Calculated properties

crystal	symmetry	theory	result	lab value
GaB3N3P	Cm	PBE+D3(BJ)	density 3.184 g/cm³; mean distance to the nearest neighbour 1.552 Å; lattice constant a 13.84 Å; lattice constant b 2.803 Å; lattice constant c 5.043 Å; β of the conventional cell 111.0 °	-
Mo6SiAs	Pm-3	GGA-PBE	density 9.406 g/cm³; mean distance to the nearest neighbour 2.521 Å; lattice constant a 4.930 Å; mean distance from the Mo site to its 14 nearest neighbours 2.865 Å	-
Cd3AgPt3Co	P4mm	GGA-PBE	density 13.21 g/cm³; mean distance to the nearest neighbour 2.789 Å; lattice constant a 4.119 Å; lattice constant c 8.072 Å; mean distance from the Pt site to its first shell of neighbours 2.838 Å	-
Ta2SrBaO6	Amm2	GGA-PBE	density 8.296 g/cm³; mean distance to the nearest neighbour 2.183 Å; lattice constant a 7.784 Å; lattice constant b 3.193 Å; lattice constant c 11.00 Å; mean distance from the Ta site to its 6 nearest neighbours 2.081 Å	-
Ga2S3 (digallium trisulfide)	R-3c	GGA-PBE	density 4.153 g/cm³; mean distance to the nearest neighbour 2.429 Å; lattice constant a 6.225 Å; lattice constant c 16.85 Å; mean distance from the Ga site to its 6 nearest neighbours 2.494 Å	Ga2S3 (Cc): density = 3.7 g/cm³
Ag (metallic silver)	R-3m	GGA-PBEsol	density 10.76 g/cm³; mean distance to the nearest neighbour 2.850 Å; lattice constant a 2.850 Å; lattice constant c 21.29 Å; shortest distance from Ag to another atom 2.850 Å	Ag (Fm-3m): density = 10.5 g/cm³ (bulk)
VZrCN	R3m	GGA-PBE	density 6.519 g/cm³; mean distance to the nearest neighbour 2.166 Å; lattice constant a 3.126 Å; lattice constant c 15.19 Å; mean distance from the V site to its 6 nearest neighbours 2.143 Å	-
IrCu	R-3m	r²SCAN	density 16.14 g/cm³; mean distance to the nearest neighbour 2.621 Å; lattice constant a 2.680 Å; lattice constant c 12.69 Å; shortest distance from Ir to another atom 2.621 Å	-
Nb2CaSrO6	Fm-3m	r²SCAN	density 5.243 g/cm³; mean distance to the nearest neighbour 2.175 Å; lattice constant a 8.035 Å; mean distance from the Nb site to its 6 nearest neighbours 2.009 Å	-
Mo4W2TaAl	R-3m	GGA-PBEsol	density 12.78 g/cm³; mean distance to the nearest neighbour 2.699 Å; lattice constant a 4.455 Å; lattice constant c 21.75 Å; mean distance from the Al site to its 8 nearest neighbours 2.734 Å	-
Pb2PtMoCl12	C2/m	GGA-PBE	density 3.700 g/cm³; mean distance to the nearest neighbour 2.427 Å; lattice constant a 7.860 Å; lattice constant b 10.56 Å; lattice constant c 12.27 Å; β of the conventional cell 94.88 °	-
Ta6AlSi	Pm-3	GGA-PBE	density 13.74 g/cm³; mean distance to the nearest neighbour 2.649 Å; lattice constant a 5.165 Å; mean distance from the Ta site to its 14 nearest neighbours 3.002 Å	-
TiNbSr2O6	I4/m	GGA-PBEsol	density 5.545 g/cm³; mean distance to the nearest neighbour 2.108 Å; lattice constant a 5.574 Å; lattice constant c 7.943 Å; mean distance from the Nb site to its 6 nearest neighbours 1.997 Å	-
Sc2In2YAlN6	Cm	GGA-PBE	density 4.838 g/cm³; mean distance to the nearest neighbour 2.061 Å; lattice constant a 6.134 Å; lattice constant b 10.65 Å; lattice constant c 10.92 Å; β of the conventional cell 90.09 °	-
HfZrBa2O6	Fm-3m	GGA-PBEsol	density 7.319 g/cm³; mean distance to the nearest neighbour 2.253 Å; lattice constant a 8.345 Å; mean distance from the Hf site to its 6 nearest neighbours 2.076 Å	-
β-tin monotelluride	-	GGA-PBEsol	density 6.575 g/cm³; mean distance to the nearest neighbour 3.145 Å; lattice constant a 6.290 Å; mean distance from the Sn site to its 6 nearest neighbours 3.145 Å	density = 6.45 g/cm³ (cubic), a = 6.31 Å (rocksalt)